Simulation summary

compound	symmetry	system	theory	remark	result
Ta3CN2	R32	O substituting for N, 1 in 8	optB88-vdW	doubtful	electronic density of states near the Fermi level (within about 0.4 eV) 0.360 states/eV per atom
monoclinic WMoTe4	P21/m	-	rVV10	-	electronic density of states near the Fermi level (within about 0.4 eV) 0.327 states/eV per atom
rhombohedral Ru2Pt	R32	nickel at the platinum position, with 25% nickel	PBE+SOC	-	electronic density of states near the Fermi level (within about 0.4 eV) 1.123 states/eV per atom
Co8Si2VGe	Pm	-	PBEsol	-	electronic density of states near the Fermi level (within about 0.4 eV) 0.950 states/eV per atom; spin polarization near the Fermi level -10.23 %; maximum local spin moment 0.434 μB; E_mix (ref. Co4SiGe and Co4SiV, both Pmc21) -5.927 meV/atom
PtSeTe	P-3m1	neutral Pt-on-Se antisite, 24-atom cell	SCAN	-	electronic density of states near the Fermi level (within about 0.4 eV) 0.302 states/eV per atom
triclinic Zr3WO8	P1	-	vdW-DF-cx	-	electronic density of states near the Fermi level (within about 0.4 eV) 0.379 states/eV per atom
orthorhombic NiGe	Pnma	(0 1 0) slab, film thickness 5.2 Å	PBE	-	electronic density of states near the Fermi level (within about 0.4 eV) 0.551 states/eV per atom
tetragonal Fe2Co3Pt3	P-4m2	-	LDA	-	electronic density of states near the Fermi level (within about 0.4 eV) 1.117 states/eV per atom; spin polarization near the Fermi level -24.51 %; maximum local spin moment 2.836 μB